At the r2SCAN level, a He<sub>i</sub> center in Ca<sub>2</sub>Zr<sub>5</sub>O<sub>12</sub> (P-1, no. 2) shows a change of the cell's net moment with one He atom added of 0.00 μB.
At the r2SCAN level, Co7Al4Te2 (P4mm) shows a calculated band gap of 0.0 eV.
At the r2SCAN level, LaAl3C3 (P63mc) shows a bulk modulus of 146 GPa.
According to r2SCAN, a (001) slab of MgMoO<sub>4</sub> (magnesium molybdate) (P-1, no. 2) has a surface energy of 0.2 J/m2.
At the r²SCAN+rVV10 level, Bi<sub>2</sub>Po (P2<sub>1</sub>/m, no. 11) shows a shear modulus of 11 GPa and a Young's modulus of 28 GPa.
According to r2SCAN, CuBa2KB12Se2 (C2221, No. 20) has a net magnetic moment of 0.0 μB/atom.
At the r²SCAN+U level, MnAs<sub>2</sub>O<sub>6</sub> (P-31m, no. 162) shows a density of 5.29 g/cm³ and an energy above competing phases of -57 meV/atom.
At the the study of adsorption in HSE06 (starting from r²SCAN's structures) level, a (0001) slab of Mg<sub>4</sub>Zn<sub>7</sub>Al<sub>10</sub> (P-3, no. 147) shows an adsorption energy of Cl by HSE06 of -1.17 eV, an adsorption energy of OH by HSE06 of -0.70 eV and an adsorption energy of Cl less that of OH by HSE06 of -0.47 eV.
At the r2SCAN level, a (210) slab of TcGe (P2<sub>1</sub>3, no. 198) shows a surface energy of 2.0 J/m2.
At the HSE06 level, CsSbSe2 (C2/c) shows a calculated least direct gap of 2.62 eV and a calculated band gap with spin-orbit coupling of 2.44 eV.
At the r2SCAN level, ScAl<sub>3</sub>N<sub>4</sub> (Amm2, no. 38) shows a formation energy of -1.6 eV/atom.
According to r2SCAN, TiW2O6 (P42/mnm) has a shear modulus of 125 GPa and a Young's modulus of 326 GPa.
According to r2SCAN, the (001) surface of ZrAs2O7 (P21) has a surface energy of 1.0 J/m2.
According to HSE06, Bi<sub>2</sub>BeTa<sub>2</sub>O<sub>9</sub> (Cc, no. 9) has a calculated least direct gap of 4.18 eV and a calculated band gap with spin-orbit coupling of 3.84 eV.
According to r2SCAN, Y<sub>3</sub>TcO<sub>7</sub> (C222<sub>1</sub>, no. 20) has a net magnetic moment of 0.0 μB/atom.
According to r2SCAN, Ti<sub>3</sub>TaO<sub>3</sub>N (P4mm, no. 99) has a volume of 12 Å³/atom.
At the r2SCAN level, NaTaN<sub>2</sub> (I-42d, no. 122) shows a density of 6.17 g/cm³, an energy above competing phases of 33 meV/atom and a cohesive energy of 5.74 eV/atom.
At the r2SCAN level, BaSr<sub>2</sub>V<sub>2</sub>O<sub>8</sub> (R-3m, no. 166) shows a net magnetic moment of 0.0 μB/atom.
According to r2SCAN, the (11-26) surface of Ho2ScOs7B2 (R3m) has a surface energy of 2.4 J/m2.
At the the study of doping limits (r²SCAN, against HSE06's band edges) level, SnTa2O6 (C2/c) shows a p-type doping limit above the valence-band top of 0.70 eV and a n-type doping limit below the conduction-band bottom of 0.83 eV.
According to an optimally tuned hybrid with spin-orbit coupling, LiSrSb (Pnma, no. 62) has a calculated band gap of 1.3 eV.
At the r2SCAN level, Pb2Mo3O8 (R3m) shows a shear modulus of 35 GPa and a Young's modulus of 83 GPa.
At the HSE06 level, CsRbSe<sub>2</sub> (P-62m, no. 189) shows a calculated least direct gap of 2.11 eV and a calculated band gap with spin-orbit coupling of 1.91 eV.
According to HSE06, HgAlPSe (Pca2<sub>1</sub>, no. 29) has a calculated band gap of 2.1 eV.
At the r2SCAN level, LiTbSe<sub>2</sub> (R-3m, no. 166) shows an electronic permittivity by r2SCAN of 6.13.
At the DD-r²SCANH with spin-orbit coupling level, MgZnGaSbN<sub>4</sub> (Pc, no. 7) shows a calculated band gap of 2.9 eV.
At the r2SCAN level, Fe3SnGe (R-3m) shows a density of 7.79 g/cm³, an energy above competing phases of 66 meV/atom, a cohesive energy of 4.22 eV/atom and a states at Fermi level of 0.62 per eV per atom.
At the r2SCAN level, a (111) slab of Y<sub>4</sub>Hf<sub>3</sub>O<sub>12</sub> (P-1, no. 2) shows an adsorption energy of whole H2 in r2SCAN of -0.11 eV.
According to r2SCAN, TaNb2N3 (P-6) has a density of 9.91 g/cm³, an energy above competing phases of -2 meV/atom, a cohesive energy of 7.22 eV/atom and a states at Fermi level of 0.11 per eV per atom.
According to HSE06, Ba<sub>2</sub>Ge<sub>5</sub>Si<sub>3</sub>O<sub>18</sub> (P-6, no. 174) has a calculated least direct gap of 5.55 eV, a calculated band gap with spin-orbit coupling of 5.35 eV, a density of 4.42 g/cm³ and an energy above competing phases of 9 meV/atom.
At the r2SCAN level, Cr<sub>2</sub>Zr<sub>2</sub>SiO<sub>12</sub> (C2/c, no. 15) shows a formation energy of -2.6 eV/atom.
According to r²SCAN+U, Cu<sub>2</sub>VO<sub>4</sub> (I4<sub>1</sub>/amd, no. 141) has a shear modulus of 35 GPa and a Young's modulus of 93 GPa.